DFT results

| formula | case | method | remark | result |
|---|---|---|---|---|
| monoclinic P21/c Hf0.5Zr0.5O2 with 18.8% cation-site Tm doping and 4.69% of O sites vacant for charge compensation | stress-free, one quasi-random Hf13Zr13Tm6O61 cell | r2SCAN+rVV10 | - | angle between the a and c axes of the monoclinic cell (β) 98.7 deg; crystal volume per cation-sublattice site 35.46 Å³ |
| monoclinic (P21/c) ZrO2 with La on 6.25% of the cation sites and compensating vacancies on 1.56% of the O sites | stress-free, one quasi-random Zr30La2O63 cell | r2SCAN+rVV10 | - | angle between the a and c axes of the monoclinic cell (β) 98.5 deg; crystal volume per cation-sublattice site 35.53 Å³ |
| monoclinic (P21/c) ZrO2 with La on 3.12% of the cation sites, Al on 3.12% of the cation sites and compensating vacancies on 1.56% of the O sites | stress-free, one quasi-random Zr30LaAlO63 cell | r2SCAN+rVV10 | - | angle between the a and c axes of the monoclinic cell (β) 98.8 deg; crystal volume per cation-sublattice site 35.16 Å³ |
| P21/c-phase HfO2 doped with silicon (6.25% of cations) and containing uncompensated oxygen vacancies (3.12% of oxygen sites) | stress-free, one quasi-random Hf30Si2O62 cell | r2SCAN+rVV10 | - | angle between the a and c axes of the monoclinic cell (β) 99.4 deg; crystal volume per cation-sublattice site 34.05 Å³ |
| P21/c HfO2 with 25% of the cations replaced by Ge | stress-free, one quasi-random Hf24Ge8O64 cell | r2SCAN+rVV10 | the monoclinic phase is strongly distorted | angle between the a and c axes of the monoclinic cell (β) 96.4 deg; crystal volume per cation-sublattice site 33.08 Å³ |
| monoclinic P21/c Hf0.5Zr0.5O2 with 9.38% cation-site Co doping and 4.69% of O sites vacant for charge compensation | stress-free, one quasi-random Zr15Hf14Co3O61 cell | r2SCAN+rVV10 | - | angle between the a and c axes of the monoclinic cell (β) 99.2 deg; crystal volume per cation-sublattice site 34.39 Å³; N↑ − N↓ spin moment per cell, starting from parallel spins 9 μ_B |
| monoclinic P21/c Hf0.5Zr0.5O2 with 3.12% cation-site Co doping and 1.56% of O sites vacant for charge compensation | stress-free, one quasi-random Zr16Hf15CoO63 cell | r2SCAN+rVV10 | - | angle between the a and c axes of the monoclinic cell (β) 99.4 deg; crystal volume per cation-sublattice site 34.62 Å³; N↑ − N↓ spin moment per cell, starting from parallel spins 3 μ_B |
| monoclinic Hf0.5Zr0.5O2, space group P21/c, with Sc on 12.5% and Ta on 12.5% of cation sites | stress-free, one quasi-random Hf12Zr12Sc4Ta4O64 cell | r2SCAN+rVV10 | - | angle between the a and c axes of the monoclinic cell (β) 99.2 deg; crystal volume per cation-sublattice site 34.09 Å³ |
| P21/c ZrO2 with 12.5% of the cations replaced by Sn | stress-free, one quasi-random Zr28Sn4O64 cell | r2SCAN+rVV10 | - | angle between the a and c axes of the monoclinic cell (β) 98.8 deg; crystal volume per cation-sublattice site 35.03 Å³ |
| monoclinic (P21/c) ZrO2 with In on 6.25% of the cation sites and compensating vacancies on 1.56% of the O sites | clamped to the polar phase's (001) plane at 0% biaxial strain, in its own lowest orientation, one quasi-random Zr30In2O63 cell | r2SCAN+rVV10 | - | angle between the a and c axes of the monoclinic cell (β) 98.5 deg; crystal volume per cation-sublattice site 34.93 Å³; mean biaxial stress (tension positive) -0.7 GPa |
| monoclinic P21/c Hf0.5Zr0.5O2 with 3.12% cation-site Mg doping and 1.56% of O sites vacant for charge compensation | stress-free, one quasi-random Zr16Hf15MgO63 cell | r2SCAN+rVV10 | - | angle between the a and c axes of the monoclinic cell (β) 99.3 deg; crystal volume per cation-sublattice site 34.63 Å³ |
| monoclinic P21/c ZrO2 with 6.25% cation-site Sc doping and 1.56% of O sites vacant for charge compensation | clamped to the polar phase's (001) plane at -1% biaxial strain, in its own lowest orientation, one quasi-random Zr30Sc2O63 cell | r2SCAN+rVV10 | - | angle between the a and c axes of the monoclinic cell (β) 98.3 deg; crystal volume per cation-sublattice site 34.38 Å³; mean biaxial stress (tension positive) -5.1 GPa |